First-principles data

| Crystal | Space group | Functional | Result |
|---|---|---|---|
| Al₂₁Zn₈LiTe₄₀ | P4̄, tetragonal | the study of doping limits (r2SCAN, against HSE06's band edges) | p-type doping limit above the valence-band top 0.91 eV; n-type doping limit below the conduction-band bottom 0.99 eV; lower doping limit 0.91 eV |
| Cu₂BaO₄ | I4₁/a, tetragonal | the study of doping limits (r2SCAN, against HSE06's band edges) | p-type doping limit above the valence-band top 0.47 eV; n-type doping limit below the conduction-band bottom -0.79 eV |
| PdSeS | P212121 | the study of doping limits (r2SCAN+rVV10, against HSE06's band edges) | p-type doping limit above the valence-band top -1.34 eV; n-type doping limit below the conduction-band bottom -0.10 eV |
| Al2SbAs | R3m | the study of doping limits (r2SCAN+rVV10, against HSE06's band edges) | p-type doping limit above the valence-band top -0.64 eV; n-type doping limit below the conduction-band bottom -0.50 eV |
| SnIn₂ZnN₄ | Pmn2₁, orthorhombic | the study of doping limits (r2SCAN+rVV10, against HSE06's band edges) | p-type doping limit above the valence-band top 1.37 eV; n-type doping limit below the conduction-band bottom -1.02 eV |
| Bi₂GeI₂ | R3̄m, rhombohedral | the study of doping limits (r2SCAN+rVV10, against HSE06's band edges) | p-type doping limit above the valence-band top -0.31 eV; n-type doping limit below the conduction-band bottom 1.30 eV |
| InCdNaI₄ | Pnma, orthorhombic | the study of doping limits (r2SCAN, against HSE06's band edges) | p-type doping limit above the valence-band top 0.87 eV; n-type doping limit below the conduction-band bottom 1.08 eV; lower doping limit 0.87 eV |
| ordered Hg₀.₈Cd₀.₂Te₀.₂S₀.₈ | I4̄, tetragonal | the study of doping limits (r2SCAN+rVV10, against HSE06's band edges) | p-type doping limit above the valence-band top 0.13 eV; n-type doping limit below the conduction-band bottom -0.71 eV |
| delafossite InCuO₂ | R3̄m, rhombohedral | the study of doping limits (r2SCAN+rVV10, against HSE06's band edges) | p-type doping limit above the valence-band top -0.43 eV |
| GaSr₄NaAs₂Te₃ | P2₁/c, monoclinic | the study of doping limits (r2SCAN+rVV10, against HSE06's band edges) | p-type doping limit above the valence-band top 0.60 eV; n-type doping limit below the conduction-band bottom 0.62 eV |
| TaSbO₅ | P2₁/c, monoclinic | the study of doping limits (r2SCAN, against HSE06's band edges) | p-type doping limit above the valence-band top 1.55 eV; n-type doping limit below the conduction-band bottom -1.20 eV |
| NaCs₂As | P6₃/mmc, hexagonal | the study of doping limits (r2SCAN+rVV10, against HSE06's band edges) | p-type doping limit above the valence-band top -0.07 eV; n-type doping limit below the conduction-band bottom -0.63 eV |
| Ge₁₅Si₈ | Pm3̄n, cubic | the study of doping limits (r2SCAN+rVV10, against HSE06's band edges) | p-type doping limit above the valence-band top -0.29 eV; n-type doping limit below the conduction-band bottom -0.44 eV; higher doping limit -0.29 eV |
| Cu3AsS4 | I-42m | the study of doping limits (r2SCAN, against HSE06's band edges) | p-type doping limit above the valence-band top -1.16 eV; n-type doping limit below the conduction-band bottom 0.14 eV |
| BaAgCuSiSe4 | I-4 | the study of doping limits (r2SCAN, against HSE06's band edges) | p-type doping limit above the valence-band top -0.27 eV; n-type doping limit below the conduction-band bottom 1.17 eV |
| CuAg₂PS₄ | I4̄2m, tetragonal | the study of doping limits (r2SCAN, against HSE06's band edges) | p-type doping limit above the valence-band top -0.73 eV; n-type doping limit below the conduction-band bottom 1.04 eV |
| gamma-In2Se3 | P61 | the study of doping limits (r2SCAN+rVV10, against HSE06's band edges) | p-type doping limit above the valence-band top 0.50 eV; n-type doping limit below the conduction-band bottom -0.23 eV; lower doping limit -0.23 eV |
| ordered In₀.₅Al₀.₅Sb | Pna2₁, orthorhombic | the study of doping limits (r2SCAN+rVV10, against HSE06's band edges) | p-type doping limit above the valence-band top -0.70 eV; n-type doping limit below the conduction-band bottom -0.14 eV |
| ordered In₁.₅Al₀.₅O₃ | Ia3̄, cubic | the study of doping limits (r2SCAN, against HSE06's band edges) | p-type doping limit above the valence-band top 0.85 eV |
| ordered Sr₁.₅Ca₁.₅ScIrO₆ | R32, rhombohedral | the study of doping limits (r2SCAN, against HSE06's band edges) | p-type doping limit above the valence-band top -1.07 eV; n-type doping limit below the conduction-band bottom 2.98 eV |
| Ga₃TeS₂ | Cmcm, orthorhombic | the study of doping limits (r2SCAN+rVV10, against HSE06's band edges) | p-type doping limit above the valence-band top -0.44 eV |
| BeZnSe₂ | Pmc2₁, orthorhombic | the study of doping limits (r2SCAN, against HSE06's band edges) | p-type doping limit above the valence-band top -0.79 eV; n-type doping limit below the conduction-band bottom 0.95 eV |
| Mg5Al2Te4Se4 | I-4m2 | the study of doping limits (r2SCAN+rVV10, against HSE06's band edges) | p-type doping limit above the valence-band top 1.24 eV; n-type doping limit below the conduction-band bottom 0.45 eV; lower doping limit 0.45 eV |
| NiAs-type BaO | - | the study of doping limits (r2SCAN, against HSE06's band edges) | p-type doping limit above the valence-band top 0.21 eV; n-type doping limit below the conduction-band bottom -0.38 eV |
| W₅Na₄S₂₀ | P1, triclinic | the study of doping limits (r2SCAN+rVV10, against HSE06's band edges) | p-type doping limit above the valence-band top 0.84 eV; n-type doping limit below the conduction-band bottom 0.83 eV; lower doping limit 0.83 eV |
| B₂AsP | P3m1, trigonal | the study of doping limits (r2SCAN, against HSE06's band edges) | p-type doping limit above the valence-band top -1.32 eV; n-type doping limit below the conduction-band bottom -0.05 eV |
| ordered Mg₀.₇₅Zn₀.₂₅O | Pm3̄m, cubic | the study of doping limits (r2SCAN, against HSE06's band edges) | p-type doping limit above the valence-band top -0.24 eV; n-type doping limit below the conduction-band bottom 0.81 eV |
| α-Bi2O3 | P21/c | the study of doping limits (r2SCAN+rVV10, against HSE06's band edges) | p-type doping limit above the valence-band top 0.70 eV; n-type doping limit below the conduction-band bottom 0.63 eV |
| β-TeO₃ | - | the study of doping limits (r2SCAN+rVV10, against HSE06's band edges) | p-type doping limit above the valence-band top 1.07 eV; n-type doping limit below the conduction-band bottom -2.08 eV |
| PdCs₂Te₂ | C2/m, monoclinic | the study of doping limits (r2SCAN, against HSE06's band edges) | p-type doping limit above the valence-band top -0.76 eV; n-type doping limit below the conduction-band bottom -0.09 eV |
| Cu2Al2Si5Se6S4 | C2 | the study of doping limits (r2SCAN+rVV10, against HSE06's band edges) | p-type doping limit above the valence-band top 0.82 eV; n-type doping limit below the conduction-band bottom 0.67 eV; lower doping limit 0.67 eV |
| GeNb₂Te₄ | P2₁/c, monoclinic | the study of doping limits (r2SCAN+rVV10, against HSE06's band edges) | p-type doping limit above the valence-band top -1.12 eV; n-type doping limit below the conduction-band bottom -0.61 eV |